{"formula": "ordered Ta₀.₂₅Nb₀.₇₅O₂", "sg": "P2/m, no. 10", "xc": "optB88-vdW", "density of electronic states g(E) within roughly 0.4 eV on either side of the Fermi level [states/eV per atom]": 0.444}
{"formula": "ordered W₁.₅Mo₀.₅IrCu", "sg": "Pm, no. 6", "case": "ε_biax = -1.5% in the (010) plane", "xc": "GGA-PBEsol", "calculated E_gap [eV]": 0.00}
{"formula": "copper(I) oxide", "sg": "Pn-3m, no. 224", "case": "ε_biax = +2.4% in the (001) plane", "observed": "unstrained Cu2O (Pn-3m): band gap 2.2 eV (0 K)", "xc": "r²SCAN", "calculated E_gap [eV]": 0.65}
{"formula": "SnPtS₄", "sg": "P3m1, no. 156", "xc": "PBE+D3(BJ)", "elastic stiffness c33 [GPa]": 32.48, "elastic stiffness c44 [GPa]": 12.50, "Poisson's ratio (Voigt–Reuss–Hill average)": 0.245}
{"formula": "magnesium aluminum hydride", "case": "2D form", "xc": "HSE", "IP [eV]": 8.70}
{"formula": "Cu₃TeS₃Cl", "sg": "R3m, no. 160", "xc": "LDA", "calculated smallest direct gap [eV]": 0.861}
{"formula": "HfZr3S2Se6", "sg": "Pm", "case": "+3% uniaxial strain along [010]", "xc": "PBE+D3(BJ)", "cell parameter a [angstrom]": 6.371, "unit-cell edge length b [angstrom]": 3.819, "c [angstrom]": 11.93, "density ρ [g/cm^3]": 5.667, "mean NN distance [angstrom]": 2.613, "minimum first-shell distance around Hf [angstrom]": 2.552}
{"formula": "Au₄Al₅Sn₃", "sg": "P-42m, no. 111", "xc": "PET-OMat-S (machine-learned potential)", "lowest zone-center optical phonon frequency (negative if imaginary) [cm⁻¹]": 55.45}
{"formula": "Hf₂Ti₃NbN₆", "sg": "C2/m, no. 12", "case": "ε_biax = +1% in the (001) plane", "xc": "r²SCAN", "longest Hf bond length in the first coordination shell [angstrom]": 2.235, "ε_⊥ (normal to the (001) plane) [%]": -0.525}
{"formula": "KMnAs", "sg": "P4/nmm, no. 129", "xc": "r²SCAN", "magnetic moment [Bohr magnetons per atom]": 0.00}
{"formula": "Fe₄Co₃Mn", "sg": "P4/mmm, no. 123", "xc": "GGA-PBE", "remark": "doubtful: it includes the strain energy of another functional's geometry", "ΔE_f [eV atom⁻¹]": 0.00}
{"formula": "ordered AlSe₀.₆₂₅S₀.₃₇₅", "sg": "Pm, no. 6", "case": "ε_biax = +1.6% in the (001) plane", "xc": "GLLB-SC", "hole effective mass (harmonic mean over directions) [m₀]": 0.557}